Computed values

| Crystal | Space group | System | Theory | Remark | Result | measured |
|---|---|---|---|---|---|---|
| Bi$_6$MoO$_{12}$ | R$\bar{3}$ | - | DFT (r2SCAN) | - | magnetic moment 0.0 μ_B/atom | - |
| O$_8$W$_3$ | Cmmm | - | r2SCAN+U | - | formation enthalpy -2.0 eV/atom | O8W3 (monoclinic): formation enthalpy = -2274 kJ/mol (298 K) |
| Ag$_2$AuGe$_5$P$_6$ | I$\bar{4}$2m | temperature: 900, bands: hse06, carriers: electrons, doping: 19 | AMSET without the carriers' screening of phonons (r2SCAN's bands fitted to HSE06's, with spin-orbit coupling) | - | AMSET-predicted Seebeck coefficient α at 900 K for 10¹⁹ cm⁻³ electron doping -371 uV/K; maximum n-type power factor along the best axis at 900 K (AMSET) 69.7 μW/(cm K²); best-to-worst-axis S²σ ratio at 900 K from AMSET, at the electron concentration that maximizes the best-axis S²σ 1.1 | - |
| Ag2HgSiSe3S | Cm | (11-1) surface | r2SCAN+rVV10 | perhaps lowered by a distortion | surface energy γ 0.4 J m⁻² | - |
| Al$_{11}$InO$_{17}$ | P6$_3$/mmc | - | DFT (r2SCAN) | - | formation enthalpy -3.2 eV/atom | - |
| MgNiO$_7$P$_2$ | Cc | - | r2SCAN+U | - | volumetric mass density 3.60 g/cm^3; formation energy ΔE$_{cp}$ relative to the most competing phases 20 meV atom⁻¹ | - |
| In$_3$O$_2$ | R$\bar{3}$m | - | DFT (r2SCAN) | - | formation energy ΔE$_{cp}$ relative to the most competing phases 44 meV atom⁻¹ | - |
| Al$_4$In$_5$P$_9$ | I$\bar{4}$m2 | - | TASK | - | theoretical TASK lowest direct band gap minus fundamental band gap 0.13 eV | - |